## 4H-carborundum [P6_3mc, no. 186], N_C–V_Si center, 4H polytype, charge -2, spin 1/2, on the hexagonal site of C and the quasi-cubic site of Si, about C1 symmetry, nucleus: Si with 4 C at 1.84 to 1.90 Å, 1.84 Å from the atom with the most spin
HSE06 results
net spin on the atom (in its Voronoi cell): 0.015 electrons
net s spin on the atom (in its PAW sphere): -0.003 electrons
net p spin on the atom (in its PAW sphere): -0.008 electrons
net d spin on the atom (in its PAW sphere): 0.013 electrons